Simulation summary

CoIr$_3$ intermetallic (Imm2) / r2SCAN meta-GGA / mean interband ε2 from 800 to 2500 nm 58
NiRuIrPt intermetallic (P4mm) / r2SCAN meta-GGA / mean interband ε2 from 800 to 2500 nm 102
scandium zirconium rhodium boride Sc$_2$ZrRh$_5$B$_2$ (P4/mbm) / r2SCAN meta-GGA / mean interband ε2 from 800 to 2500 nm 35
ordered Hf$_{0.2}$Zr$_{0.8}$Ru (P4/mmm) / r2SCAN meta-GGA / mean interband ε2 from 800 to 2500 nm 29
rubidium platinum germanide RbPtGe$_2$ (Cmcm) / r2SCAN meta-GGA / mean interband ε2 from 800 to 2500 nm 18
TaNi$_2$Ir intermetallic (P4/mmm) / r2SCAN meta-GGA / mean interband ε2 from 800 to 2500 nm 29
MgPt$_5$Zn$_2$ intermetallic (I4/mmm) / r2SCAN meta-GGA / mean interband ε2 from 800 to 2500 nm 54
Mg5Si3 (I4/mcm) / r2SCAN meta-GGA / mean interband ε2 from 800 to 2500 nm 23
ordered AgTe$_{0.5}$Se$_{1.5}$ (Immm) / r2SCAN meta-GGA / mean interband ε2 from 800 to 2500 nm 32
Pd$_3$Au$_2$Al$_2$ intermetallic (C2/m) / r2SCAN meta-GGA / mean interband ε2 from 800 to 2500 nm 29
Sc5RuCu4 (P4/mmm) / r2SCAN meta-GGA / mean interband ε2 from 800 to 2500 nm 19
ordered SrGe$_{0.5}$Si$_{0.5}$ (P2$_1$/m) / r2SCAN meta-GGA / mean interband ε2 from 800 to 2500 nm 8.5